r²SCAN+rVV10 run on C16H26Co2O4P2 (P-1) finished: CBM effective mass = 3.70 m0
r²SCAN+rVV10 run on Sr2ScInTe5 (Cmc21) finished: CBM effective mass = 0.40 m0
r²SCAN+U run on UPuCl6 (R-3) finished: CBM effective mass = 8.40 m0
r²SCAN+rVV10 run on NaCdPS4 (I-4) finished: CBM effective mass = 0.93 m0